DFT results

| formula | space group | system | functional | result |
|---|---|---|---|---|
| ordered Cd₀.₂₅Hg₀.₅Zn₀.₂₅S | Cm | -0.5% [100] uniaxial strain | HSE | longest distance from Cd to its first shell of neighbours 2.541 Å; mean transverse strain 0.157 % |
| beryllium cadmium selenide (BeCdSe₂) | Cm | under biaxial strain of -1.5% in the (010) plane | r²SCAN | longest distance from Cd to its first shell of neighbours 2.623 Å; strain normal to the (010) plane 1.243 % |
| ordered Cs₀.₅K₀.₅CdAs₀.₂₅P₀.₇₅ | Cm | pressure: 0.5 GPa | HSE | longest distance from Cd to its first shell of neighbours 2.615 Å; change in volume -1.839 % |
| ordered Zn₀.₂Cd₀.₈S₀.₂Se₀.₈ | Imm2 | - | HSE | longest distance from Cd to its first shell of neighbours 2.647 Å |